{"formula": "GeSi2", "sg": "Cm", "xc": "PBEsol", "minimum first-shell distance around Ge [Å]": 2.374, "distance from Ge to its farthest first-shell neighbor [Å]": 2.426}
{"formula": "ordered PtGe0.5Si0.5", "sg": "P2_1/m", "xc": "PBE", "minimum first-shell distance around Ge [Å]": 2.543, "distance from Ge to its farthest first-shell neighbor [Å]": 2.996}
{"formula": "ordered Ge0.5Si2.5N4", "sg": "Pm", "xc": "PBEsol", "minimum first-shell distance around Ge [Å]": 1.800, "distance from Ge to its farthest first-shell neighbor [Å]": 1.834}
{"formula": "GeNiPtSi", "sg": "Pm", "xc": "PBE", "minimum first-shell distance around Ge [Å]": 2.344, "distance from Ge to its farthest first-shell neighbor [Å]": 2.765}